Calculated properties

Within r2SCAN+rVV10, Nb/N co-substituted polar orthorhombic ZrO₂, Nb at 3.12% of the cation sublattice and N at 1.56% of the anion sublattice (zero stress, one Zr₃₁NbO₆₃N special quasirandom structure (SQS)) is found to have a CN_eff(Nb) of 6.2, a mean bond distance of Nb to its bonded neighbours of 2.053 Å, a CN_eff(Zr) of 6.7, a mean bond distance of Zr to its bonded neighbours of 2.147 Å, a CN_eff(O) of 3.4 and a mean bond distance of O to its bonded neighbours of 2.143 Å. Within r2SCAN+rVV10, polar orthorhombic (Pca21) HfO2 with Nb on 12.5% of the cation sites and N on 6.25% of the anion sites (stress-free, one quasi-random Hf28Nb4O60N4 cell) is found to have a CN_eff(Nb) of 6.5, a mean bond distance of Nb to its bonded neighbours of 2.070 Å, a CN_eff(Hf) of 6.8, a mean bond distance of Hf to its bonded neighbours of 2.132 Å, a CN_eff(O) of 3.4 and a mean bond distance of O to its bonded neighbours of 2.124 Å.